Computed values

tetragonal MnS (space group P42/mnm, no. 136), on the lattice of CdS by HSE06 => total magnetic moment per atom 2.50 Bohr magnetons per atom
rhombohedral PbHgF6 (space group R-3, no. 148) by GGA-PBEsol => calculated electronic band gap 1.26 eV
monoclinic WMgCa2O6 (space group P21/c, no. 14) by DD-RSH-CAM => calculated electronic band gap 5.92 eV
trigonal Al3Ni5 (space group P3m1, no. 156) by HISS (remark: doubtful: the cell isn't fully relaxed) => total magnetic moment per atom 0.27 Bohr magnetons per atom